Simulation summary

[r²SCAN] Ti at the [1-10] Σ19 (116) symmetric tilt grain boundary in bcc Mo, solute concentration at the boundary of 1 atom/0.61 nm² (remark: only its sign was checked against measurements): Rice-Wang strengthening energy per solute atom (positive = strengthening, negative = embrittling), solute left at its as-cleaved site = 0.14 eV, W_sep(segregated) − W_sep(clean), as-cleaved solute position = 0.04 J/m^2
[PBEsol] substitutional Cl on the Al sublattice at the (211) twin boundary in θ-CuAl2, A = 0.74 nm² per solute (remark: not checked against measurements): Δ(2γ_int) per solute atom in the Rice-Wang model, solute at its most stable site on either fracture surface (negative = embrittling) = -2.32 eV
[r²SCAN] Mg at the Σ9 (111)/(-1-15) asymmetric [1-10] tilt boundary of an fcc Cu bicrystal, solute concentration at the boundary of 1 atom/1.00 nm² (remark: only its sign was checked against measurements): Rice-Wang strengthening energy per solute atom (positive = strengthening, negative = embrittling), solute left at its as-cleaved site = -0.13 eV, W_sep(segregated) − W_sep(clean), as-cleaved solute position = -0.02 J/m^2
[PBEsol] Cl substituting for Cu at the coincidence interface of Al-terminated θ-CuAl2(001) with TiN(001), areal solute density 1/0.72 nm⁻², commensurate 1:4 surface cells, θ = 0°, ε(TiN) = 0.3%, 0.3% (remark: the same calculation in r2SCAN missed its lab check; an idealized interface, with no sites tried inside the TiN): Rice-Wang change in work of separation per solute atom, solute on the CuAl2 fracture surface (negative if embrittling) = -1.99 eV
[r²SCAN] interfacial Pt at coincident Mo(001)/TiN(001), areal solute density 1/0.79 nm⁻², commensurate 8:9 surface cells, θ = 45°, ε(TiN) = -0.7%, -0.7% (remark: this method missed its lab check; an idealized interface, with no sites tried inside the TiN): Rice-Wang change in work of separation per solute atom, solute on the TiN fracture surface (negative if embrittling) = 4.18 eV, shift in the work of separation per unit interface area due to segregation, for cleavage leaving the solute on TiN = 0.84 J/m^2
[r²SCAN] Cu substituting for Al at the Σ3 (112)[1-10] symmetric tilt grain boundary in L12 Al3Sc, one solute atom per 1.64 nm² (remark: not checked against measurements; the host has moments that may be an artifact; the cut leaves faces that lie above the crystal's plain ones): Rice-Wang strengthening energy per solute atom (positive = strengthening, negative = embrittling), solute left at its as-cleaved site = 0.40 eV, W_sep(segregated) − W_sep(clean), as-cleaved solute position = 0.04 J/m^2, energy to transfer the solute from a substitutional site in bulk Al3Sc to the free-surface site where cleavage leaves it = 0.37 eV
[r²SCAN] substitutional Si on the Al site at the Al3Sc(111)/Ti(0001) coincidence interface, one solute per 0.87 nm² of interface, lattice-matched at 1:4 surface cells with a 0° twist, mismatch strain of -1.6% and -1.6% taken up by Ti (remark: this method missed its lab check; an idealized interface, with no sites tried inside the Ti; a lower structure may exist; a lower, rearranged form isn't counted; the conductor would break within itself first): change in Griffith work of interfacial separation per solute atom (Rice-Wang, negative if embrittling), solute on the titanium fracture surface = 0.97 eV, ΔW_sep (solute on the Ti fracture surface) = 0.18 J/m^2
[RPBE] silicon segregated at the Mo(110)∥Ru(0001) coincidence interface, one solute per 1.05 nm² of interface, lattice-matched at 15:16 surface cells with a 24.7° twist, mismatch strain of 3% and 0.9% taken up by Ru (remark: the same calculation in r2SCAN missed its lab check; an idealized interface, with no sites tried inside the Ru): change in Griffith work of interfacial separation per solute atom (Rice-Wang, negative if embrittling), solute on the molybdenum fracture surface = -0.52 eV